Computed values

Calculations on a substitutional P impurity at the Al site (PAl) in Al7InN8 (Cm) (ordered compound, not a random alloy, Wyckoff site 2a, 4 × N at d_avg = 1.91 Å, Δμ_i = 0 for every element i (relative to the pure element)) with HSE06 (remark: not checked against measurements) yield a formation energy with Fermi level in mid gap of 2.89 eV, a most stable charge with Fermi level in mid gap of 2 e, a formation energy with Fermi level at valence band top (charge +2) of -1.66 eV and a formation energy with Fermi level at valence band top (charge 0) of 5.43 eV.

Calculations on the B interstitial (B_i) in B1 magnesium monoxide (atoms exchanged with reservoirs of the pure elements) with rev-vdW-DF2 with HSE06 band edges (remark: a lower state may be missing; an unsure finite-size correction; not checked against measurements) yield a formation energy with Fermi level in mid gap of 4.37 eV and a most stable charge with Fermi level in mid gap of 3 e.

With rev-vdW-DF2 with HSE06 band edges, we obtain for the Co interstitial (Co_i) in beta-gallium sesquioxide (atoms exchanged with reservoirs of the pure elements) (remark: a lower state may be missing; not checked against measurements) a formation energy with Fermi level in mid gap of 2.21 eV and a most stable charge with Fermi level in mid gap of 2 e.

Calculations on the Fe interstitial (Fe_i) in 2H-tungsten(IV) sulfide (atoms exchanged with reservoirs of the pure elements) with r2SCAN+rVV10 with HSE06 band edges (remark: a lower state may be missing; not checked against measurements) yield a formation energy with Fermi level in mid gap of 2.06 eV and a most stable charge with Fermi level in mid gap of 1 e.

With r2SCAN with HSE06 band edges, we obtain for the Ti interstitial (Ti_i) in yttrium aluminum garnet (Y3Al5O12) (atoms exchanged with reservoirs of the pure elements) (remark: a lower state may be missing; an unsure finite-size correction; not checked against measurements) a formation energy with Fermi level in mid gap of 1.14 eV and a most stable charge with Fermi level in mid gap of 3 e.

With r2SCAN with HSE06 band edges, we obtain for a substitutional Li impurity at the Si site (LiSi) in alpha-trisilicon tetranitride (P31c) (substitutional on Wyckoff site 6c, surrounded by 4 nitrogen atoms at a mean 1.74 Å, atoms taken from and returned to the pure elements) (remark: an unsure finite-size correction; not checked against measurements) a formation energy with Fermi level in mid gap of 4.13 eV and a most stable charge with Fermi level in mid gap of -3 e.

Calculations on Nb on Al's site in zinc-blende AlAs (F-43m) (with the pure elements as reservoirs) with rev-vdW-DF2 with HSE06 band edges (remark: not checked against measurements) yield a formation energy with Fermi level in mid gap of 2.61 eV and a most stable charge with Fermi level in mid gap of 0.00 e.

With r2SCAN with HSE06 band edges, we obtain for a substitutional La impurity at the Pb site (LaPb) in lead zirconate titanate 50/50 (R3m) (3a site, 9-fold coordinated by O, average neighbour distance 2.77 Å, with elemental reservoirs) (remark: not checked against measurements) a formation energy with Fermi level in mid gap of -6.11 eV and a most stable charge with Fermi level in mid gap of 1 e.

With r2SCAN+rVV10 with HSE06 band edges, we obtain for a substitutional Al impurity at the Ge site (AlGe) in orthorhombic germanium(II) selenide (atoms exchanged with reservoirs of the pure elements) (remark: not checked against measurements) a formation energy with Fermi level in mid gap of -0.25 eV and a most stable charge with Fermi level in mid gap of 0.00 e.

Calculations on a substitutional La impurity at the Al site (LaAl) in wurtzite aluminium nitride (P6_3mc) (atoms exchanged with reservoirs of the pure elements) with HSE06 (remark: a hybrid suits this metal reservoir poorly; not checked against measurements) yield a formation energy with Fermi level in mid gap of 3.22 eV, a most stable charge with Fermi level in mid gap of 0.00 e, a formation energy with Fermi level at valence band top (charge +1) of 2.64 eV and a formation energy with Fermi level at valence band top (charge 0) of 3.22 eV.

With HSE06, we obtain for Re on Si's site in GeSi3 (P-4m2) (an ordered alloy, on the 1c site with 4 Si neighbours at a mean 2.36 Å, with the pure elements as reservoirs) (remark: a hybrid suits this metal reservoir poorly; not checked against measurements) a formation energy with Fermi level in mid gap of 2.76 eV, a most stable charge with Fermi level in mid gap of -1 e, a formation energy with Fermi level at valence band top (charge 0) of 2.90 eV and a formation energy with Fermi level at valence band top (charge -1) of 3.22 eV.

With r2SCAN+rVV10 with HSE06 band edges, we obtain for H on Se's site in 2H-WSe2 (P63/mmc) (with the pure elements as reservoirs) (remark: not checked against measurements) a formation energy with Fermi level in mid gap of 2.79 eV and a most stable charge with Fermi level in mid gap of 0.00 e.

With HSE06, we obtain for the Na interstitial (Na_i) in rutile titanium(IV) oxide (atoms exchanged with reservoirs of the pure elements) (remark: a lower state may be missing; not checked against measurements) a formation energy with Fermi level in mid gap of -0.27 eV, a most stable charge with Fermi level in mid gap of 1 e, a formation energy with Fermi level at valence band top (charge +1) of -1.98 eV and a formation energy with Fermi level at valence band top (charge 0) of 1.26 eV.

With HSE06, we obtain for a substitutional Sn impurity at the Ca site (SnCa) in α-calcium difluoride (atoms exchanged with reservoirs of the pure elements) (remark: not checked against measurements) a formation energy with Fermi level in mid gap of 6.01 eV, a most stable charge with Fermi level in mid gap of 0.00 e, a formation energy with Fermi level at valence band top (charge +2) of -2.77 eV, a formation energy with Fermi level at valence band top (charge 0) of 6.01 eV, a formation energy with Fermi level at valence band top (charge -2) of 22.63 eV and a formation energy with Fermi level at valence band top (charge -3) of 31.11 eV.

Calculations on Gd on Al's site in CuAu-ordered GaAlAs2 (P-4m2) (an ordered alloy, with the pure elements as reservoirs) with HSE06 (remark: the guest's 4f shell is frozen; not checked against measurements) yield a formation energy with Fermi level in mid gap of 0.07 eV, a most stable charge with Fermi level in mid gap of 0.00 e and a formation energy with Fermi level at valence band top (charge 0) of 0.07 eV.

With rev-vdW-DF2 with HSE06 band edges, we obtain for Si on In's site in ZnInGaO4 (R3m) (with the pure elements as reservoirs) (remark: not checked against measurements) a formation energy with Fermi level in mid gap of -3.02 eV and a most stable charge with Fermi level in mid gap of 1 e.

With HSE06, we obtain for the P interstitial (P_i) in hafnium(IV) silicate (I4_1/amd) (atoms exchanged with reservoirs of the pure elements) (remark: a lower state may be missing; not checked against measurements) a formation energy with Fermi level in mid gap of 6.42 eV, a most stable charge with Fermi level in mid gap of 3 e, a formation energy with Fermi level at valence band top (charge +3) of -4.40 eV, a formation energy with Fermi level at valence band top (charge +1) of 3.13 eV, a formation energy with Fermi level at valence band top (charge -1) of 11.85 eV and a formation energy with Fermi level at valence band top (charge -3) of 22.33 eV.

With r2SCAN with HSE06 band edges, we obtain for Ta on Zn's site in wurtzite ZnO (P63mc) (with the pure elements as reservoirs) (remark: an unsure finite-size correction; not checked against measurements) a formation energy with Fermi level in mid gap of -3.84 eV and a most stable charge with Fermi level in mid gap of 3 e.

Calculations on a substitutional La impurity at the Hf site (LaHf) in t-hafnium(IV) oxide (atoms exchanged with reservoirs of the pure elements) with r2SCAN with HSE06 band edges (remark: not checked against measurements) yield a formation energy with Fermi level in mid gap of 1.49 eV and a most stable charge with Fermi level in mid gap of -1 e.

Calculations on the Co interstitial (Co_i) in diamond (carbon) (atoms exchanged with reservoirs of the pure elements) with HSE06 (remark: a lower state may be missing; a hybrid suits this metal reservoir poorly; not checked against measurements) yield a formation energy with Fermi level in mid gap of 14.83 eV, a most stable charge with Fermi level in mid gap of 0.00 e, a formation energy with Fermi level at valence band top (charge +1) of 12.92 eV, a formation energy with Fermi level at valence band top (charge 0) of 14.83 eV and a formation energy with Fermi level at valence band top (charge -1) of 17.77 eV.

Calculations on the C interstitial (C_i) in rutile magnesium difluoride (P4_2/mnm) (atoms exchanged with reservoirs of the pure elements) with rev-vdW-DF2 with HSE06 band edges (remark: a lower state may be missing; not checked against measurements) yield a formation energy with Fermi level in mid gap of 8.51 eV and a most stable charge with Fermi level in mid gap of 0.00 e.

Calculations on a substitutional Be impurity at the Ge site (BeGe) in rhombohedral germanium(II) telluride (atoms exchanged with reservoirs of the pure elements) with r2SCAN+rVV10 with HSE06 band edges (remark: not checked against measurements) yield a formation energy with Fermi level in mid gap of 0.00 eV and a most stable charge with Fermi level in mid gap of 0.00 e.

With rev-vdW-DF2 with HSE06 band edges, we obtain for the Mn interstitial (Mn_i) in ZB indium monoarsenide (atoms exchanged with reservoirs of the pure elements) (remark: a lower state may be missing; not checked against measurements) a formation energy with Fermi level in mid gap of 0.69 eV and a most stable charge with Fermi level in mid gap of 2 e.

Calculations on a substitutional Ti impurity at the C site (TiC) in 4H-carborundum (at the 2b position with 4 silicon neighbors averaging 1.88 Å away, atoms exchanged with the elements in their pure form) with rev-vdW-DF2 with HSE06 band edges (remark: not converged with the cell's size; not checked against measurements) yield a formation energy with Fermi level in mid gap of 6.42 eV and a most stable charge with Fermi level in mid gap of 1 e.

Calculations on a substitutional N impurity at the O site (NO) in m-zirconium(IV) oxide (4e Wyckoff site, 3 Zr + 1 O neighbours, mean distance 2.21 Å, chemical potentials set to the elemental phases) with HSE06 (remark: not checked against measurements) yield a formation energy with Fermi level in mid gap of 5.00 eV, a most stable charge with Fermi level in mid gap of -1 e, a formation energy with Fermi level at valence band top (charge +4) of -1.34 eV, a formation energy with Fermi level at valence band top (charge +3) of 0.13 eV, a formation energy with Fermi level at valence band top (charge +2) of 1.75 eV and a formation energy with Fermi level at valence band top (charge +1) of 3.56 eV.

Calculations on a substitutional Zr impurity at the In site (ZrIn) in zinc-blende indium monoantimonide (F-43m) (atoms exchanged with reservoirs of the pure elements) with rev-vdW-DF2 with HSE06 band edges (remark: an unsure finite-size correction; not checked against measurements) yield a formation energy with Fermi level in mid gap of 0.45 eV and a most stable charge with Fermi level in mid gap of 1 e.

Calculations on a substitutional Gd impurity at the La site (GdLa) in A-lanthanum sesquioxide (atoms exchanged with reservoirs of the pure elements) with rev-vdW-DF2 with HSE06 band edges (remark: the guest's 4f shell is frozen; not checked against measurements) yield a formation energy with Fermi level in mid gap of 0.07 eV and a most stable charge with Fermi level in mid gap of 0.00 e.

Calculations on a substitutional Be impurity at the Al site (BeAl) in alpha-aluminum(III) oxide (R-3c) (atoms exchanged with reservoirs of the pure elements) with r2SCAN with HSE06 band edges (remark: not checked against measurements) yield a formation energy with Fermi level in mid gap of 1.91 eV and a most stable charge with Fermi level in mid gap of -1 e.

Calculations on the Na interstitial (Na_i) in zinc-blende aluminum monophosphide (F-43m) (atoms exchanged with reservoirs of the pure elements) with r2SCAN with HSE06 band edges (remark: a lower state may be missing; not checked against measurements) yield a formation energy with Fermi level in mid gap of 0.99 eV and a most stable charge with Fermi level in mid gap of 1 e.

With rev-vdW-DF2 with HSE06 band edges, we obtain for erbium on the germanium site in zinc-blende GeSi (each chemical potential set to the energy per atom of the pure element) (remark: the guest's 4f shell is frozen; not checked against measurements) a formation energy with Fermi level in mid gap of 1.83 eV and a most stable charge with Fermi level in mid gap of -1 e.

With r2SCAN+rVV10 with HSE06 band edges, we obtain for Co on Mo's site in 3R-MoS2 (R3m) (with the pure elements as reservoirs) (remark: not checked against measurements) a formation energy with Fermi level in mid gap of 4.16 eV and a most stable charge with Fermi level in mid gap of -1 e.

With HSE06, we obtain for interstitial H in B-Nb2O5 (C2/c) (with the pure elements as reservoirs) (remark: a lower state may be missing; not checked against measurements) a formation energy with Fermi level in mid gap of -1.24 eV, a most stable charge with Fermi level in mid gap of 1 e, a formation energy with Fermi level at valence band top (charge +1) of -3.33 eV and a formation energy with Fermi level at valence band top (charge 0) of 0.33 eV.